DFT results

Crystal & Symmetry & Case & Theory & Remark & Result \\
\hline
added V atom in a-Ni50Ta50 & - & relaxed from the largest voids, site-averaged & r2SCAN & a learned potential made the glass & Bader partial charge of vanadium at the transition state of the lowest-activation-energy hop 0.45 e; V_B(V) at the TS of the lowest-E_a hop 11.7 Å³; V magnetic moment at the saddle point of the easiest hop 0.5 μB; V nearest-neighbor distance in the transition state of the easiest hop 2.35 Å \\
NbB2 (niobium boride) & P6/mmm & interstitial vanadium diffusion & r2SCAN & - & Q_B(V, TS) from Bader charge analysis 0.57 e; transition-state vanadium magnetic moment 0 μB; V_rel (saddle point) 19.7 Å³; minimum V-B distance at the transition state 2.00 Å; minimum V-Nb distance at the transition state 2.08 Å \\
AuAl2 & Fm-3m & V migration by the vacancy mechanism, on Al's site, paired with a vacancy of Al & r2SCAN & - & Q_B(V, TS) from Bader charge analysis 0.83 e; transition-state vanadium magnetic moment 2.33 μB; V_rel (saddle point) -0.1 Å³; minimum V-Al distance at the transition state 2.67 Å; minimum V-Au distance at the transition state 2.86 Å \\
an extra V atom in amorphous WSi2 & - & relaxed from the largest voids, mean over sites & r2SCAN & a learned potential made the glass & Bader partial charge of vanadium at the transition state of the lowest-activation-energy hop 0.88 e; V_B(V) at the TS of the lowest-E_a hop 10.9 Å³; V magnetic moment at the saddle point of the easiest hop 1.20 μB; V nearest-neighbor distance in the transition state of the easiest hop 2.40 Å \\
WC (tungsten carbide) & P-6m2 & interstitial vanadium diffusion & r2SCAN & - & net atomic charge of V from Bader analysis, lowest-energy state 0.67 e; μ(V) in the lowest-energy state 0 μB; ΔV_rel (ground state) 14.8 Å³; closest V-C contact in the lowest-energy structure 2.03 Å; closest V-W contact in the lowest-energy structure 2.27 Å \\
MoN (molybdenum nitride) & Pnma & vanadium diffusion via vacancies, on the Mo site, paired with a V_Mo, axes b < c < a & r2SCAN & - & Q_B(V, TS) from Bader charge analysis 1.48 e; transition-state vanadium magnetic moment 0.32 μB; V_rel (saddle point) -3.6 Å³; minimum V-N distance at the transition state 2.01 Å; minimum V-Mo distance at the transition state 2.41 Å \\